IrCu7 [No. 225], neutral point defect C_i, supercell of 32 atoms
functional: SOGGA
mean density of states in a window of roughly ±0.4 eV centred on EF: 0.388 states/eV per atom

InAl3P3Sb [No. 160], (11-20)-oriented surface, 6.1 Å thick film
functional: HSE
ionization potential (IP): 5.53 eV

RhTaO4 [No. 13], neutral point defect Va_O (next to 1 Rh and 2 Ta), 48-atom simulation cell, with respect to the elemental phases
functional: WC
remark: doubtful: it includes the strain energy of another functional's geometry
E_form: 4.87 eV

IrNi5 [No. 12], neutral point defect Ir_Ni (site 1 of 3), supercell of 36 atoms
functional: GGA-PBEsol
mean density of states in a window of roughly ±0.4 eV centred on EF: 1.594 states/eV per atom
spin polarisation in the vicinity of the Fermi level: -21.65 %
total magnetization of the cell: 16.38 μB
maximum local spin moment: 0.584 μB

BiSb3S6 [No. 11], point defect As_Sb (site 1 of 3), with 16.7% arsenic
functional: HSE
calculated widest gap in the density of states around EF: 1.317 eV
calculated gap between the highest occupied and lowest unoccupied levels: 1.317 eV

PtPd5GeSi2 [No. 38], (010)-oriented surface, 11.2 Å thick film
functional: r2SCAN+SOC
workfunction: 4.61 eV

TaIrZn2 [No. 216], (110)-oriented surface, 10.9 Å thick film
functional: MGGAC
workfunction: 4.76 eV

Ag2SeO3 [No. 14], point defect Sb_Se, on 1 of 8 sublattice sites
functional: MACE-MPA-0 (machine-learned potential)
remark: doubtful: it relaxed to a cell whose proportions differ from the given one's by over 8%
substitution energy: -0.69 eV

Sc2Ir3Zn [No. 164], (11-20)-oriented surface, 13.3 Å thick film
functional: optB86b-vdW
remark: doubtful: it includes the strain energy of another functional's geometry
E_surf: 2.19 J/m2

Cu4Bi4Hf2O8Se3S [Amm2]
functional: GGA-PBEsol
ΔEf: -1.44 eV per atom

VIr5 [No. 65], (100)-oriented surface, 3.8 Å thick film
functional: HSE12+SOC
workfunction: 5.26 eV

Ba3HfFe2O9 [P-3m1], neutral Ba vacancy (site 1 of 2), 30-atom cell
functional: r²SCAN
mean outward NN displacement Δr around the defect: 0.014 Å
maximum host-atom displacement: 0.132 Å

FeCo3Ga2 [No. 123], point defect Cu_Fe, on 1 of 4 sublattice sites
functional: GGA-PBEsol
lattice parameter a: 2.847 Å
length of lattice vector c: 8.350 Å
average nearest-neighbor distance at the 8-coordinate dopant site: 2.449 Å
lattice volume change on a per-atom basis: -0.518 %

Ba2AuSe [No. 63]
functional: GGA-PBEsol
mean density of states in a window of roughly ±0.2 eV centred on EF: 0.630 states/eV per atom
G_VRH: 14.44 GPa
VRH Young's modulus: 37.61 GPa
ν_VRH: 0.302
vL (polycrystal): 2.752 km s⁻¹
transverse sound velocity vt of the polycrystalline aggregate: 1.465 km s⁻¹

Mg4Au3As [No. 166], point defect Cd_Au (14-fold site), on 1 of 12 sublattice sites
functional: r²SCAN
remark: doubtful
length of lattice vector c: 23.68 Å

ordered MoTe1.5Se0.5, 2D sheet
functional: r²SCAN
remark: doubtful
conduction band minimum below the vacuum level: 3.79 eV

double perovskite Sr2FeMoO6 [No. 87], (100)-oriented surface, 11.0 Å thick film
functional: GGA-PBEsol
magnetization M: 0.40 μ_B/atom

Mn2GeBr6 [C2/m], sheet, 2 layers
functional: r2SCAN+rVV10
conduction band minimum below the vacuum level: 3.78 eV

B4PAs2Sb [No. 160], neutral point defect B_Sb, supercell of 32 atoms
functional: GFN1-xTB (tight binding)
calculated widest gap in the density of states around EF: 0.680 eV
calculated gap between the highest occupied and lowest unoccupied levels: 0.000 eV

Au5Ag2Al [No. 55], (100)-oriented surface, 8.4 Å thick film
functional: GGA-PBEsol
workfunction: 4.75 eV

TiCrMnAl [No. 216], (110)-oriented surface, 4.2 Å thick film
functional: r²SCAN
remark: doubtful
workfunction: 4.15 eV

La3Pd [No. 62], (100)-oriented surface, 10.8 Å thick film
functional: r²SCAN
E_surf: 0.90 J/m2

DyTiGe, (001) film, about 8 Å thick, with Er for the outermost Dy
functional: r²SCAN
mean density of states in a window of roughly ±0.2 eV centred on EF: 1.971 states/eV per atom
spin polarisation in the vicinity of the Fermi level: -88.85 %
maximum local spin moment: 2.595 μB

MgPd2Ga [P4/mmm]
functional: BEEF-vdW
remark: doubtful
mean density of states in a window of roughly ±0.4 eV centred on EF: 0.358 states/eV per atom

Cr2ZnC [No. 194]
functional: BLYP
mean density of states in a window of roughly ±0.4 eV centred on EF: 0.871 states/eV per atom

Hf6N2O [No. 162], point defect P_N, on 1 of 6 sublattice sites
functional: optB88-vdW
mean density of states in a window of roughly ±0.4 eV centred on EF: 0.644 states/eV per atom

Nb8In [I4/mmm]
functional: GGA-PBEsol
mean density of states in a window of roughly ±0.2 eV centred on EF: 1.030 states/eV per atom
G_VRH: 40.84 GPa
VRH Young's modulus: 113.5 GPa
second-order elastic constant C11: 207.7 GPa
second-order elastic constant C12: 164.5 GPa
second-order elastic constant C13: 134.2 GPa

Mg6Sn5Bi [Immm], (001) surface, 21.7 Å film
functional: GGA-PBEsol
mean density of states in a window of roughly ±0.2 eV centred on EF: 0.471 states/eV per atom

Sc2InN3 [No. 47]
functional: r²SCAN
lattice parameter a: 3.221 Å
cell length b: 4.571 Å
length of lattice vector c: 9.630 Å

AgRh3Ni5 [No. 42]
functional: r²SCAN
magnetization M: 0.78 μ_B/atom

Mg12CSe11 [No. 1], dopants on nearby sites
functional: r2SCAN0
calculated gap between the highest occupied and lowest unoccupied levels: 2.843 eV
total magnetization of the cell: 4 μB
maximum local spin moment: 1.279 μB

TiGeN2O [No. 9], (010)-oriented surface, 9.0 Å thick film
functional: HISS
ionization potential (IP): 6.49 eV